[DFT (r2SCAN)] Ni3FeS4 [P-43m, cubic]: formation energy = -0.46 eV per atom
[DFT (r2SCAN)] SrAgIn2 [R3m, rhombohedral]: density of electronic states at ε_F = 0.35 per eV per atom
[DFT (r2SCAN)] TiNbPd6 [P4/mmm]: average atomic basin volume of titanium from Bader analysis = 9.8 Å3, average atomic basin volume of niobium from Bader analysis = 12.9 Å3, average atomic basin volume of palladium from Bader analysis = 16.3 Å3
[r2SCAN+rVV10] InSnSe [P-3m1, trigonal]: ρλ along the worst axis = 285 ×10⁻¹⁶ Ω m²
[r2SCAN+rVV10] V2MoTe2Se4 [P3m1, trigonal]: shortest V–Se distance = 2.51 Å, shortest Mo–Te distance = 2.70 Å
[DFT (r2SCAN)] TaNb2W2Mo4 [C2/m] (remark: metallic, and in good metals electrons carry most of the heat): K/G = 2.40, longitudinal elastic wave velocity (v_l) = 5.57 km s⁻¹, shear wave velocity = 2.89 km s⁻¹, average elastic wave velocity v_m = 3.23 km s⁻¹, Debye temperature = 379 K, minimum lattice thermal conductivity κ_min = 0.98 W m⁻¹ K⁻¹
[DFT (r2SCAN)] Ag3Zn3Ga2 [C2/m]: ρλ along the worst axis = 11.2 ×10⁻¹⁶ Ω m²
[r2SCAN+rVV10] Ce2SiCl2 [R-3m, rhombohedral]: magnetization M = 0.00 Bohr magnetons per atom